First-principles data

When amorphous Al0.9Er0.1O1.5 on GaN is calculated with r2SCAN (remark: a learned potential made the glass), the insulator density is 3.736 g/cm³ and the insulator's optical permittivity is 2.818.

We ran r2SCAN on Sc<sub>0.7</sub>La<sub>0.3</sub>O<sub>1.5</sub>/GaN (remark: a learned potential made the glass) and found that its insulator density is 4.489 g/cm³ and its insulator's optical permittivity is 4.085.